Compound  Space group  Case  Method  Remark  Result
BN (boron nitride)  -  knocked-on nitrogen atom, hexagonal BN structure, bonded to 3 B, 192-atom cell at 0 K, at r2SCAN+rVV10's lattice, kicked about 3° off [-1010], 3° from pointing at a bonded neighbour, on a line that passes 0.1 Å from the B atom 1.4 Å ahead  r2SCAN molecular dynamics  -  greatest kinetic energy of any other atom (after a recoil of 11.9 eV) 5.7 eV; greatest kinetic energy of any other atom (after a recoil of 17.2 eV) 9.2 eV; greatest kinetic energy of any other atom (after a recoil of 20.6 eV) 11.7 eV; greatest kinetic energy of any other atom (after a recoil of 24.8 eV) 14.6 eV; greatest kinetic energy of any other atom (after a recoil of 29.7 eV) 18.5 eV; greatest kinetic energy of any other atom (after a recoil of 35.7 eV) 23.0 eV
β-Si3N4(0001) surface with 6.0 NH2/nm² and 6.0 NH/nm²  -  reaction N-SiF3* + NH3 → N-SiF2(NH2)* + HF (co-reactant's ligand exchange; following N-H* + SiF4 → N-SiF3* + HF; the grafted Si is bonded to one NH of the surface), 1.50 nm² cell  HSE06-D3(BJ)//r2SCAN+rVV10  r2SCAN+rVV10 missed its lab check on barriers  activation barrier (from the adsorbed state) 0.85 eV; transition-state energy (relative to the separated reactants) 0.34 eV; reverse barrier (from the adsorbed products) 0.32 eV; overall barrier (largest rise from any state to a later one, desorption included) 1.31 eV
CH2CHCHCO adsorbed on RuAl(110) exposing both Al and Ru atoms  -  -  detailed balance with unit sticking on RPBE//rev-vdW-DF2  the same calculation in rev-vdW-DF2 missed its lab check on binding energies  log10 of the desorption rate constant in s⁻¹ (200 °C) 5.6; log10 of the desorption rate constant in s⁻¹ (300 °C) 8.0; log10 of the desorption rate constant in s⁻¹ (400 °C) 9.7
silicon-I  -  S_Si-S_Si pair, net spin 1 μB at charge +1 and 0 μB at charge 0  r2SCAN + one-dimensional multiphonon theory with HSE06 coupling  depends on the cell's size; from an extrapolated curve; other routes probably dominate; such values missed their lab check badly, and real capture can be far faster  direct multiphonon capture cross-section at 300 K (electron capture at charge +1) 5.5e-15 cm²
OH-terminated 4H-SiC(0001) (one OH per surface Si atom)  -  band of the bend of OH bonded to Si (mixed with the rock of CH3 bonded to N; the highest in wavenumber of 4 such; one mode per cell) at the reacting site after the step O-H* + Hf(NMe2)4 → O-Hf(NMe2)3* + HNMe2, 1.0 nm² cell  r2SCAN+rVV10  an idealized termination; the product may have lower forms  harmonic wavenumber 1224 cm-1
IrAl  Pm-3m  Y on Al's site  optB86b-vdW on r2SCAN geometries  not checked against measurements  solution energy (against bulk Y and bulk Al) 1.35 eV
AuAl2 (purple plague)  Fm-3m  vacancy-assisted molybdenum migration, on Al's site, paired with a vacancy of Al  optB86b-vdW on r2SCAN geometries  not checked against measurements; may not be converged with the cell's size; a moment differs between the k-meshes  solute-vacancy binding energy (positive if they attract) 1.23 eV
ligand-exchange pathway from In(CH3)3 + TiCl4 to In(CH3)2Cl + Ti(CH3)Cl3 in the gas phase  -  -  ωB97X-D3(BJ)  -  In-Cl distance (new bond in the first product) 2.36 Å; In-Cl Mayer bond order (new bond in the first product) 0.92; Hirshfeld charge on the In in the first product 0.62 e; Ti-C distance (new bond in the second product) 2.01 Å; Ti-C Mayer bond order (new bond in the second product) 1.20; Hirshfeld charge on the Ti in the second product 0.45 e
the reaction Si2H6* → SiH3SiH2* + H* on Si-terminated NbSi2(10-12) precovered with 6.5 Br per nm²  -  1.53 nm² cell  rev-vdW-DF2  not checked against measurements; the surface itself rearranges; an adsorbed state may be short-lived; the layer rearranges into a higher form than its reference, and a lower one may exist  reaction energy (each species adsorbed separately) -0.46 eV
hydroxylated (110) face of rutile SnO2 with 4.7 terminal OH and 4.7 bridging OH per nm²  -  reaction OH* + AcOH → OAc* + H2O (surface group's replacement), 1.29 nm² cell  ωB97M-V//r2SCAN+rVV10  not checked against measurements; sensitive to the slab's thickness  activation barrier (from the adsorbed state) 1.06 eV; transition-state energy (relative to the separated reactants) 0.35 eV; reverse barrier (from the adsorbed products) 0.79 eV
layered Ruddlesden-Popper perovskite Sr3Ti2O7  -  (001) film at -1% biaxial strain, space group I4/mmm, the ideal Ruddlesden-Popper cell's axes a ≤ b  r2SCAN+rVV10  this method missed its lab check; r2SCAN+rVV10 missed a lab check of how strain shifts anatase's soft mode  soft-mode share of the ionic permittivity along a 0.68; soft-mode share of the ionic permittivity along b 0.68
wurtzite ZnS with Mg on 4.17% of the cation sites  -  stress-free, one quasi-random Zn46Mg2S48 cell  r2SCAN+rVV10  -  effective coordination number of Zn 4.0; mean bond length of Zn 2.327 Å; effective coordination number of Mg 4.0; mean bond length of Mg 2.413 Å; effective coordination number of S 4.0; mean bond length of S 2.330 Å
reaction NiCp(NO)* → Ni(Cp)* + NO* on Al/Ni-terminated NiAl(110) precovered with 2.1 CH3CH(CH2)CH3 per nm²  -  0.94 nm² cell  optB88-vdW//rev-vdW-DF2  the same calculation in rev-vdW-DF2 missed its lab check on clean surfaces' barriers  activation barrier from the adsorbed reactant 0.80 eV; energy of the transition state relative to the gas-phase reactant -1.67 eV; energy of the transition state less that on the clean surface, both relative to the gas -0.05 eV
surface reaction CH3OH(ads) → CH2OH(ads) + H(ads) on Cp-covered Ir(111) (1.9 Cp nm⁻²)  -  1.61 nm² cell  optB88-vdW//rev-vdW-DF2  the same calculation in rev-vdW-DF2 missed its lab check on clean surfaces' barriers; the layer has a lower arrangement that the search missed; it binds differently on the clean surface; the clean surface's cell may differ in width  energy of the transition state less that on the clean surface, both relative to the gas 0.15 eV
gas-phase adduct of Hf(OH)3Cl with H2O preceding protonolysis to Hf(OH)4 and HCl  -  singlet  PBE0-D3(BJ)//ωB97X-D3(BJ)  not checked against measurements  enthalpy at 298 K relative to the separated reactants -53.7 kJ/mol
zincite (zinc oxide)  -  Mg_Zn-Ag_Zn pair, charge +1, spin 1, about C1 symmetry, nucleus: O with 1 Mg at 1.93 Å, 2 Zn at 1.98 to 2.00 Å and 1 Ag at 2.09 Å, 2.09 Å from the atom with the most spin  PBEsol on HSE06 geometries  the sign means little, as η is near 1  quadrupole coupling eQVzz/h of ¹⁷O 2.86 MHz
a-InGaZnO4 (cooling rate 270 K/ps)  -  O atom (neighbours In at 2.09 Å (which has 6 O), In at 2.10 Å (5 O), In at 2.30 Å (6 O)), defect-free, quenched sample 8, rearranged to a lower form, 1 eV broadening, energy scale calibrated to ZnO's measured peak  r2SCAN with half a core hole  not checked against measurements; a learned potential made the glass  peak cross-section of the O K-edge absorption (1st of 4 peaks) 1.12 Mb; peak cross-section of the O K-edge absorption (2nd of 4 peaks) 0.78 Mb; peak cross-section of the O K-edge absorption (3rd of 4 peaks) 0.98 Mb; peak cross-section of the O K-edge absorption (4th of 4 peaks) 0.51 Mb
Ti2AlN  P63/mmc  Li_Ti center  optB86b-vdW on r2SCAN geometries  not checked against measurements  solution energy (against bulk Li and bulk Ti) 1.83 eV
Ru2Al3  I4/mmm  suspended (101)-oriented film, 0.36 nm in thickness,, 6 atomic layers, both faces Al-terminated and cut 0.58 Å above the next Al layer, 300 K, current along [010]  r²SCAN  not checked against measurements; partly reconstructed from the ideal cut  ballistic conductance per width (Fermi level shifted by -0.2 eV) 3.50 G₀/nm; ballistic conductance per width (Fermi level shifted by -0.1 eV) 3.29 G₀/nm; ballistic conductance per width (Fermi level shifted by +0.1 eV) 2.74 G₀/nm; ballistic conductance per width (Fermi level shifted by +0.2 eV) 2.69 G₀/nm
breaking of the silicon-silicon bond in SiH(SiH3)2-SiH3 (a molecular model of silicon) by the OH⁻ ion in water  -  1 further explicit water, etchant at 1 mol/L, associative path  r2SCAN-D4/SMD//B3LYP-D4  this method missed its lab check; with so few waters the separated reactants lie too high, so the etchant seems too reactive  Gibbs energy of the reactant complex relative to the separated reactants (25 °C) 26.4 kJ/mol; Gibbs energy of the first transition state relative to the separated reactants (Si-O forms, 25 °C) 33.8 kJ/mol; Gibbs energy of the first intermediate relative to the separated reactants (adduct, 25 °C) 9.9 kJ/mol; Gibbs energy of the second transition state relative to the separated reactants (Si-Si breaks, 25 °C) 23.1 kJ/mol; Gibbs energy of the second intermediate relative to the separated reactants (with the bond broken and a new group on the center, 25 °C) 17.4 kJ/mol; Gibbs energy of the third transition state relative to the separated reactants (H transfer, 25 °C) 10.9 kJ/mol
bixbyite indium oxide  -  Mg_In-Mg_In pair, charge -1, spin 1/2, on the In site with 6 O at a mean 2.18 Å and the In site with 6 O at a mean 2.19 Å, about C1 symmetry, nucleus: In with 5 O at 2.11 to 2.20 Å, 2.56 Å from the atom with the most spin  PBEsol on HSE06 geometries  this charge is never the stable one; the isotropic part lacks core polarization  isotropic ¹¹⁵In hyperfine coupling a -140 MHz; axial ¹¹⁵In hyperfine coupling b (A∥ = a + 2b) 1.65 MHz
oxidative-addition channel of the gas-phase Rh(acac)(CO) + HF reaction leading to RhH(acac)F(CO)  -  acac: acetylacetonate  ωB97X-D3(BJ)  -  Hirshfeld charge on the Rh in the first reactant 0.26 e; F-H distance (reacting bond in the second reactant) 0.93 Å; F-H Mayer bond order (reacting bond in the second reactant) 0.97; Hirshfeld charge on the F in the second reactant -0.22 e
O vacancy with added S near the amorphous HfO2/amorphous SiO2 interface  -  1.2 Å into the amorphous HfO2 from interface 1  r²SCAN  one site in one model; a metastable level in HSE06; the defect moves or rebonds away from this site; includes a wider rearrangement of the stack; an unsure charge correction; the same calculation in HSE06 missed its lab check  transition level above valence band of amorphous HfO2 (+5/+4) 0.51 eV; transition level above valence band of amorphous HfO2 (+2/+1) 1.48 eV; transition level above valence band of amorphous HfO2 (+1/0) 0.85 eV
monoclinic ZrO2  P21/c  Ge on Zr's site next to Si on Zr's site, charge +1, spin 1/2, about C1 symmetry  r2SCAN on HSE06 geometries  -  net spin on all the Ge atoms 0.00 electrons; net spin on all the O atoms 1.03 electrons; net spin on all the Si atoms -0.01 electrons; net spin on all the Zr atoms -0.02 electrons